Computed values

o-HfO2 (Pca2_1, no. 29), defect pair of a substitutional Zr impurity at the Hf site and a substitutional N impurity at the O site (Zr(Hf)–N(O)), charge +1, at a 3-fold site of O, C1 symmetry, local vibrational mode: the only one / HSE06 at r²SCAN's lattice (remark: its lab check passed, but had no case like this; the structure may be metastable in r2SCAN; may lie within the host's longitudinal optical band) / harmonic wavenumber 861 cm-1
the aqueous cleavage of the Ge-Si bond of GeH3-SiH3 (a cluster model of SiGe) by HF2⁻ with NH4⁺, 3 further explicit waters, etchant at 1 mol/L, its parts already together, direct path with no adduct / ωB97M-V/C-PCM//B3LYP-D4 (remark: this method missed its lab check; ωB97M-V's barriers for Ge and SiGe are far above those from measured etch rates) / Gibbs energy barrier at 25 °C (largest rise from the reactants or any minimum reached first) 170.5 kJ/mol / log10 of the Eyring rate per bond in s⁻¹ (25 °C, 1 mol/L of preassociated etchant) -17.1
amorphous In-Ga-Zn oxide (In:Ga:Zn = 2:1:3), Zn atom (bonded to 4 O; 3.16 Å from the defect) at an O vacancy with one H 2.2 Å away (charge -1; as H on metal; the missing O was bonded to 1 Ga and 2 Zn; the metals nearest to the vacant site are In at 1.6 Å, In at 1.8 Å, Ga at 2.5 Å, Zn at 2.6 Å and Zn at 3.2 Å) / HSE06 on r²SCAN geometries (remark: such values missed their lab check; a learned potential made the glass; the structure isn't a minimum in HSE06; metals trap two of the electrons, and in HSE06 such forms are almost never as stable as charge +1; includes a lasting rearrangement of the glass) / quadrupole coupling C_Q of ⁶⁷Zn 20.9 MHz
the reaction (CH3)2NNH2* → N(CH3)2* + NH2* on Ru(0001) precovered with 1.3 dmbd per nm², 1.59 nm² cell, dmbd: 2,3-dimethylbutadiene / harmonic transition-state theory on rev-vdW-DF2 (remark: this method missed its lab check on clean surfaces' barriers; may be too fast, as any rise to the separated fragments isn't counted) / log10 of the forward rate constant in s⁻¹ (200 °C) 10.4 / log10 of the forward rate constant in s⁻¹ (300 °C) 10.9 / log10 of the forward rate constant in s⁻¹ (400 °C) 11.2
hydroxylated monoclinic ZrO2(001), with 7.5 bridging OH per nm², after replacing 3.7 OH per nm² by F, reaction OH(surface) + 1/2 F2(g) → F(surface) + 1/2 O2(g) + 1/2 H2(g), surface area of 1.07 nm² per cell / rev-vdW-DF2//r²SCAN+rVV10 (remark: not checked against measurements) / mean reaction energy (from zero up to this coverage) -0.73 eV
beta-Ga2O3 (C2/m), Li on Ga's site next to Ti on Ga's site, charge +1, spin 1, on the Ga site with 4 O at a mean 1.84 Å and the Ga site with 6 O at a mean 2.00 Å, about C1 symmetry, nucleus: Ga with 4 O at 1.82 to 1.89 Å, 4.73 Å from the atom with the most spin / r²SCAN on HSE06 geometries / quadrupole coupling eQVzz/h of ⁶⁹Ga 19.1 MHz / net spin on the atom (in its Voronoi cell) -0.007 electrons
single Al adatom at a close-packed step of Pt(100) / transition-state theory on r²SCAN+rVV10 (remark: this method missed its lab check on barriers; the program warned about an electronic state; the prefactor is assumed, and may be tenfold off) / rate per path of descending the step by exchange (25 °C) 1200 s⁻¹ / rate per path of descending the step by exchange (100 °C) 110000 s⁻¹ / rate per path of descending the step by exchange (250 °C) 2e+07 s⁻¹ / rate per path of descending the step by exchange (400 °C) 3.7e+08 s⁻¹
α-quartz SiO2(0001) with a geminal silanol density of 9.7 nm⁻², band of the bend of OH bonded to Si (the higher in wavenumber of 2 such; one mode per cell) at the reacting site after the step O-H* + SiMe3(NMe2) → O-SiMe3* + HNMe2, in-plane cell area of 1.4 nm² / PBEsol (remark: not checked against measurements; the product may have lower forms; rough, from few k-points) / infrared intensity (per cell, summed over both in-plane directions) 79 km/mol